Computed values

Q: What does HSE06 give for a S-on-O substitution (site 1 of 3) in RuLaBa2O6 in P-1, No. 2 (1 in 24) (remark: not the ground state)?
A: The computed width of the largest electronic gap close to E_F is 2.004 eV, the computed HOMO-LUMO energy gap ΔE_HL is 2.004 eV, the net magnetic moment of the simulation cell (spin only) is 12 μ_B and the max. atomic spin moment m_s is 1.863 μ_B.

Task: estimate the HSE06 result for the (100) surface of ZnLiPO4 in I-4, No. 82 (9.5 Å film).
Answer: E_vac − E_CBM 3.2 eV

Q: What does r2SCAN give for substitutional Ce in Mo in Im-3m, No. 229 (1 in 32) (remark: doubtful)?
A: The electronic DOS in a window of about ±0.4 eV centered on the Fermi energy is 0.619 states/eV per atom.

Q: What does PBEsol give for Ca2TeCl2 in P-3m1, No. 164?
A: The volume is 27 Å^3/atom.